First-principles data

## zinc blende SiC
r2SCAN results
elastic constant C44: 263.2 GPa
Poisson's ratio (Hill average): 0.154
Vickers hardness (empirical estimate): 30.88 GPa
longitudinal speed of sound in a polycrystal: 12.45 km/s
transverse speed of sound in a polycrystal: 7.965 km/s
elastic Debye temperature: 1196 K
experiment: C44 256 GPa (β, single crystal, 298 K), Poisson's ratio 0.19 (β), Vickers hardness 2500 kgf/mm² (β, pressureless-sintered dense commercial ceramic), longitudinal speed of sound 11.2 km/s (cubic), Debye temperature 1200 K (3C, quoted as acoustic-phonon Debye temperature, approximate); SiC (P63mc): transverse speed of sound 7.64 km/s (ceramic, pressureless sintered Enhanced Hexoloy, residual porosity, density 3.156 g/cm3, ultrasonic)

## rhombohedral C5 Si4 Ti1 (space group R3m, rhombohedral), +2.4% biaxial strain in the (11-20) plane
PBE results
theoretical smallest direct gap: 1.372 eV

## cubic NaTaO₃, +4.5% shear strain between [110] and [001]
PBE0@PBE results
theoretical smallest direct gap: 5.379 eV
experiment: unstrained NaTaO3 (perovskite, Pnma): band gap 4.0 eV (powder, solid-state synthesis at 850 °C)

## NaLi2CuTiSe4 (space group P-42m)
PBEsol results
electron effective mass: 1.11 m_e

## Sn4S7Te (space group R3m), +1% biaxial strain in the (0001) plane
PBEsol results
energy relative to the unstrained cell: 0.958 meV/atom
mean in-plane stress, positive in tension: 0.782 GPa

## rhombohedral ordered Mg₀.₅Zn₀.₅O (space group R3̄m, rhombohedral), -1.5% biaxial strain in the (0001) plane
PBEsol results
volume: 9 Å³/atom

## InGaAl2Sb4 (space group Pm)
PET-OMAD-S (machine-learned potential) results
elastic Debye temperature: 245.5 K

## orthorhombic PdNiGe₂ (palladium nickel germanide) (space group Pmc2₁, orthorhombic), -1.5% biaxial strain in the (001) plane
WC results
theoretical band gap: 0.0 eV

## orthorhombic ordered Mg₀.₄Cd₀.₂Zn₀.₄S (space group Imm2, orthorhombic)
HSEsol results
theoretical band gap: 3.1 eV

## InGaO3 (space group R3)
PBEsol results
density: 6.481 g/cm³
mean distance to the nearest neighbour: 2.006 Å
lattice constant a: 5.229 Å
lattice constant c: 15.10 Å
mean distance from the Ga site to its 6 nearest neighbours: 2.023 Å

## LiOs2AgO6 (space group R32)
PBE results
remark: doubtful: it includes the strain energy of another functional's geometry
formation energy: -0.9 eV/atom

## InTe (indium telluride), two-dimensional crystal
PBEsol results
ionization potential: 5.5 eV

## wurtzite InAs (space group P6₃mc, hexagonal), -1% biaxial strain in the (0001) plane
PET-OMat-S+D3(BJ) (machine-learned potential) results
energy relative to the unstrained cell: 2.060 meV/atom
mean in-plane stress, positive in tension: -1.165 GPa

## WMoTe4 (space group P-6m2), +1% biaxial strain in the (0001) plane
optB88-vdW results
lowest optical phonon at the zone centre (negative if imaginary): 19.64 cm⁻¹

## trigonal As1 In3 Sb2 (space group P3m1, trigonal)
PBEsol results
remark: doubtful
elastic constant C44: 17.26 GPa
Poisson's ratio (Hill average): 0.297
Vickers hardness (empirical estimate): 3.236 GPa
longitudinal speed of sound in a polycrystal: 3.627 km/s
transverse speed of sound in a polycrystal: 1.947 km/s
elastic Debye temperature: 202.9 K

## MoSe₂ (molybdenum selenide), two-dimensional crystal, -1.2% uniaxial strain in its plane, at right angles to a shortest lattice vector
HSE06@PBE results
ionization potential: 5.4 eV